Calculated properties

Ca2HfO4 (calcium hafnium oxide) (space group Pbca), wavelength: 165, thickness: 2000, diameter: 50, bias: 3, gap: HSE06, bands: semilocal by a photodiode's simulation (drift-diffusion, with HSE06's gap and AMSET on r²SCAN's bands) => photodiode cut-off frequency 2.14 GHz, quantum efficiency at a wavelength of 165 nm 100 %, bandwidth-efficiency product (BEP) 2.14 GHz, photocurrent density at saturation 291.8 A/cm²
diholmium trisulfide (Ho2S3) (space group Pnma) by a photodiode's simulation (drift-diffusion, with HSE06's gap and AMSET on r²SCAN's bands) => photodiode cut-off frequency 3.42 GHz, bandwidth-efficiency product (BEP) 3.42 GHz, photocurrent density at saturation 273.8 A/cm², quantum efficiency at a wavelength of 355 nm 100 %
GePbS3 (space group P21/c) by a photodiode's simulation (drift-diffusion, with HSE06's gap and AMSET on r²SCAN's bands) => photodiode cut-off frequency 0.78 GHz, bandwidth-efficiency product (BEP) 0.78 GHz, photocurrent density at saturation 95.1 A/cm², quantum efficiency at a wavelength of 355 nm 100 %
GeTe4Zr (space group Cmc21), wavelength: 2000, thickness: 2000, diameter: 20, bias: 3, gap: HSE06, bands: semilocal by a photodiode's simulation (drift-diffusion, with HSE06's gap and AMSET on r²SCAN's bands) (remark: for evenly absorbed light, since the calculation absorbs none) => photodiode cut-off frequency 5.32 GHz, photocurrent density at saturation 1163.1 A/cm²